- TiC(100) contact to single-layer PtSe2: r2SCAN+rVV10 with HSE06 band edges (remark: this method failed a lab check: a barrier's change between two contacts, against spectra) n-type barrier height 0.648 eV, p-type barrier height 1.09 eV
- orthorhombic Bi2TeO5(100) with a tetragonal PaAs2(001) overlayer: r2SCAN+rVV10 with HSE06 band edges (remark: this method failed a lab check: a barrier's change between two metals on one substrate) n-type barrier height 0.191 eV, p-type barrier height 2.90 eV
- cubic Mg3NF3(100) with a face-centered cubic Au(111) overlayer, lattice match 2: r2SCAN+rVV10 with HSE06 band edges (remark: this method failed a lab check: a barrier's change between two metals on one substrate) n-type barrier height 3.20 eV, p-type barrier height 2.28 eV
- orthorhombic BaMgF4(010) with a marcasite-type NiSb2(110) overlayer: r2SCAN+rVV10 with HSE06 band edges (remark: this method failed a lab check: a barrier's change between two metals on one substrate) n-type barrier height 3.82 eV, p-type barrier height 5.64 eV
- monoclinic Ba2Bi2O5(100) with a face-centered cubic Au(111) overlayer: r2SCAN+rVV10 with HSE06 band edges (remark: this method failed a lab check: a barrier's change between two metals on one substrate) n-type barrier height 1.03 eV, p-type barrier height 1.69 eV
- MgAgAs-type HoAuSn(110) with an α-W(110) overlayer: r2SCAN+rVV10 with HSE06 band edges (remark: this method failed a lab check: a barrier's change between two metals on one substrate; 4f levels left out) n-type barrier height 0.0865 eV, p-type barrier height -0.0463 eV
- Pt/Cd2SeTe(110) interface: r2SCAN with HSE06 band edges (remark: this method failed a lab check: a barrier's change between two contacts on one III–V crystal; this method failed a lab check: a barrier's change between two nitrides or other such compounds on Si or Ge) n-type barrier height -0.120 eV, p-type barrier height 1.22 eV
- a-Ba2Nb2O7/4H-SiC interface: r2SCAN with hybrid band edges (remark: a learned potential made the glass; this method failed a lab check: barrier for electrons) conduction-edge offset (Ba2Nb2O7 relative to 4H-SiC) -0.182 eV
- sulvanite-type Cu3VSe4(100) with a cubic Ca(100) overlayer: r2SCAN+rVV10 with HSE06 band edges (remark: this method failed a lab check: a barrier's change between two metals on one substrate) n-type barrier height 0.325 eV, p-type barrier height 1.37 eV
- HfN(100) contact to single-layer WS2: r2SCAN+rVV10 with HSE06 band edges (remark: this method failed a lab check: a barrier's change between two contacts, against spectra) n-type barrier height 0.259 eV, p-type barrier height 1.81 eV
- Pt(100) contact to single-layer WSe2: r2SCAN+rVV10 with HSE06 band edges (remark: this method failed a lab check: a barrier's change between two contacts, against spectra) n-type barrier height 1.07 eV, p-type barrier height 0.679 eV
- cubic SrTiO3(110) with a B2 PrCd(110) overlayer: r2SCAN+rVV10 with HSE06 band edges (remark: this method failed a lab check: a barrier's change between two metals on one substrate; 4f levels left out) n-type barrier height 0.0677 eV, p-type barrier height 3.27 eV
- hexagonal BaAgP(0001) with a cubic AuZn(111) overlayer: r2SCAN+rVV10 with HSE06 band edges (remark: this method failed a lab check: a barrier's change between two metals on one substrate) n-type barrier height 0.940 eV, p-type barrier height -0.205 eV
- NiSi2/GaAs(110) interface: r2SCAN with HSE06 band edges (remark: this method failed a lab check: a barrier's change between two contacts on one III–V crystal; this method failed a lab check: a barrier's change between two nitrides or other such compounds on Si or Ge) n-type barrier height 0.569 eV, p-type barrier height 0.656 eV
- spinel MgSc2S4(110) with a rutile-type IrO2(100) overlayer: r2SCAN+rVV10 with HSE06 band edges (remark: this method failed a lab check: a barrier's change between two metals on one substrate) n-type barrier height 1.89 eV, p-type barrier height 0.721 eV
- tetragonal CuInS2(103) with a fcc Co(100) overlayer: r2SCAN+rVV10 with HSE06 band edges (remark: this method failed a lab check: a barrier's change between two metals on one substrate) n-type barrier height 0.448 eV, p-type barrier height 0.740 eV
- Ni(001) on YOF(0001) (rhombohedral oxyfluoride structure): r2SCAN+rVV10 with HSE06 band edges n-type barrier height 2.94 eV
- ZrSi2/InP(100) interface: r2SCAN with HSE06 band edges (remark: this method failed a lab check: a barrier's change between two contacts on one III–V crystal; this method failed a lab check: a barrier's change between two nitrides or other such compounds on Si or Ge) n-type barrier height 0.292 eV, p-type barrier height 1.04 eV
- tetragonal CdZnTe2(100) [zincblende (110)] with a cubic LaSe(100) overlayer: r2SCAN+rVV10 with HSE06 band edges (remark: this method failed a lab check: a barrier's change between two metals on one substrate) n-type barrier height 0.249 eV, p-type barrier height 1.28 eV
- β-BeO2H2(011) with a cubic TiN(100) overlayer: r2SCAN+rVV10 with HSE06 band edges (remark: this method failed a lab check: a barrier's change between two metals on one substrate) n-type barrier height 1.12 eV, p-type barrier height 6.48 eV
- marcasite-type OsSb2(010) with a fcc Co(111) overlayer: r2SCAN+rVV10 with HSE06 band edges (remark: this method failed a lab check: a barrier's change between two metals on one substrate) n-type barrier height -0.00144 eV, p-type barrier height 0.886 eV
- I41md NbP(001) on Fm-3m CaO(100): r2SCAN+rVV10 with HSE06 band edges (remark: this method failed a lab check: a barrier's change between two metals on one substrate) n-type barrier height 1.62 eV, p-type barrier height 3.69 eV
- cubic Mg2Sn(111) with a hexagonal MoP(10-11) overlayer: r2SCAN+rVV10 with HSE06 band edges (remark: this method failed a lab check: a barrier's change between two metals on one substrate) n-type barrier height 0.0620 eV, p-type barrier height -0.0210 eV
- orthorhombic InI(010) with a cubic V3Sn(100) overlayer: r2SCAN+rVV10 with HSE06 band edges (remark: this method failed a lab check: a barrier's change between two metals on one substrate) n-type barrier height 0.186 eV, p-type barrier height 1.23 eV